Task: estimate the transition-state theory on HSE06-D3(BJ)//r2SCAN+rVV10 with a ωB97M-V cluster correction result for the reaction O-WCl5* + H2O → O-WCl4(OH)* + HCl (co-reactant's ligand exchange; following O-H* + WCl6 → O-WCl5* + HCl; the grafted W is bonded to one O of the surface) on (101) face of α-cristobalite (SiO2) bearing 4.9 single silanols (≡Si–OH) per square nanometre (1.63 nm² cell) (remark: r2SCAN+rVV10 missed its lab check on barriers).
Answer: log10 of the reaction rate per free site (s⁻¹) from the gas phase at 1 Torr and 100 °C -6.1, log10 of the reaction rate per free site (s⁻¹) from the gas phase at 1 Torr and 200 °C -4.5, log10 of the reaction rate per free site (s⁻¹) from the gas phase at 1 Torr and 300 °C -3.4, log10 of the reaction rate per free site (s⁻¹) from the gas phase at 1 Torr and 400 °C -2.7, decadic logarithm of the unimolecular rate constant (s⁻¹) for reaction of the adsorbed complex at 100 °C -4.7 and decadic logarithm of the unimolecular rate constant (s⁻¹) for reaction of the adsorbed complex at 200 °C -1.1

Q: What does DFT-HSE06 give for Si incorporated on the Hf sublattice complexed with C incorporated on the O sublattice in ferroelectric orthorhombic hafnium oxide (charge +1, spin 1/2, on the O site with 4 Hf at a mean 2.18 Å, about C1 symmetry, nucleus: Hf with 6 O at 1.99 to 2.28 Å and 1 C at 2.35 Å, 2.35 Å from the atom with the most spin) (remark: the electron may be partly the host's own; the isotropic part lacks core polarization)?
A: The ¹⁷⁷Hf HFC principal value Aii (lowest in magnitude) is -8.71 MHz, the intermediate-magnitude principal value of the ¹⁷⁷Hf hyperfine tensor is -9.33 MHz and the ¹⁷⁷Hf A-tensor eigenvalue of largest magnitude is -11.3 MHz.